Calculated properties

## Ga2TlKTe3 in C2/m, no. 12
DD-r²SCANH with spin-orbit coupling results
minimum direct energy gap less the fundamental gap with the dielectric-dependent hybrid DD-r²SCANH: 0.29 eV

## As2SeS2 in P21/c
DD-r²SCANH with spin-orbit coupling results
minimum direct energy gap less the fundamental gap with the dielectric-dependent hybrid DD-r²SCANH: 0.15 eV

## V3ScO9 in C2/c, no. 15
DD-r²SCANH results
minimum direct energy gap less the fundamental gap with the dielectric-dependent hybrid DD-r²SCANH: 0.03 eV

## TaK3SeS3 in R3c, no. 161
DD-r²SCANH with spin-orbit coupling results
minimum direct energy gap less the fundamental gap with the dielectric-dependent hybrid DD-r²SCANH: 0.00 eV

## CaV2O6 (calcium metavanadate) in C2/m, no. 12
DD-r²SCANH results
minimum direct energy gap less the fundamental gap with the dielectric-dependent hybrid DD-r²SCANH: 0.09 eV

## Zn(OH)2·H2O in P31c
DD-r²SCANH with spin-orbit coupling results
minimum direct energy gap less the fundamental gap with the dielectric-dependent hybrid DD-r²SCANH: 0.00 eV

## anatase-type zirconia in I41/amd, no. 141
DD-r²SCANH with spin-orbit coupling results
minimum direct energy gap less the fundamental gap with the dielectric-dependent hybrid DD-r²SCANH: 0.22 eV

## Cs2RuOsC6N6 in Fm-3m, no. 225
DD-r²SCANH with spin-orbit coupling results
minimum direct energy gap less the fundamental gap with the dielectric-dependent hybrid DD-r²SCANH: 0.03 eV

## Co2CaO4 in P21/m, no. 11
DD-r²SCANH results
minimum direct energy gap less the fundamental gap with the dielectric-dependent hybrid DD-r²SCANH: 0.06 eV

## CsIn5Te4O12Br8 in P1, no. 1
DD-r²SCANH with spin-orbit coupling results
minimum direct energy gap less the fundamental gap with the dielectric-dependent hybrid DD-r²SCANH: 0.01 eV

## TiMgSb2O8 in Cmmm, no. 65
DD-r²SCANH with spin-orbit coupling results
minimum direct energy gap less the fundamental gap with the dielectric-dependent hybrid DD-r²SCANH: 0.00 eV

## Cu2TlSbS4 in Ama2, no. 40
DD-r²SCANH with spin-orbit coupling results
minimum direct energy gap less the fundamental gap with the dielectric-dependent hybrid DD-r²SCANH: 0.00 eV

## CoCuO2 delafossite
DD-r²SCANH with spin-orbit coupling results
minimum direct energy gap less the fundamental gap with the dielectric-dependent hybrid DD-r²SCANH: 0.76 eV

## GaBiO3 in Pmc21, no. 26
DD-r²SCANH with spin-orbit coupling results
minimum direct energy gap less the fundamental gap with the dielectric-dependent hybrid DD-r²SCANH: 0.27 eV

## Ga4Si2As2TeSe3 in P3m1, no. 156
DD-r²SCANH with spin-orbit coupling results
minimum direct energy gap less the fundamental gap with the dielectric-dependent hybrid DD-r²SCANH: 0.20 eV

## rutile titanium dioxide
DD-r²SCANH results
minimum direct energy gap less the fundamental gap with the dielectric-dependent hybrid DD-r²SCANH: 0.00 eV

## rock-salt rubidium hydride
DD-r²SCANH with spin-orbit coupling results
minimum direct energy gap less the fundamental gap with the dielectric-dependent hybrid DD-r²SCANH: 0.00 eV

## GaBeNS in P3m1, no. 156
DD-r²SCANH with spin-orbit coupling results
minimum direct energy gap less the fundamental gap with the dielectric-dependent hybrid DD-r²SCANH: 0.00 eV

## RbNaMgCl4 in Pmc21
DD-r²SCANH with spin-orbit coupling results
minimum direct energy gap less the fundamental gap with the dielectric-dependent hybrid DD-r²SCANH: 0.00 eV

## Bi2CaO4 in C2/m, no. 12
DD-r²SCANH with spin-orbit coupling results
minimum direct energy gap less the fundamental gap with the dielectric-dependent hybrid DD-r²SCANH: 0.32 eV

## thortveitite-type yttrium disilicate
DD-r²SCANH with spin-orbit coupling results
minimum direct energy gap less the fundamental gap with the dielectric-dependent hybrid DD-r²SCANH: 0.00 eV

## RbCuHfS3 in Cmcm
DD-r²SCANH with spin-orbit coupling results
minimum direct energy gap less the fundamental gap with the dielectric-dependent hybrid DD-r²SCANH: 0.01 eV

## MgCdZn2Te4 in Pm
DD-r²SCANH with spin-orbit coupling results
minimum direct energy gap less the fundamental gap with the dielectric-dependent hybrid DD-r²SCANH: 0.00 eV

## 2H-copper aluminum oxide
DD-r²SCANH with spin-orbit coupling results
minimum direct energy gap less the fundamental gap with the dielectric-dependent hybrid DD-r²SCANH: 0.44 eV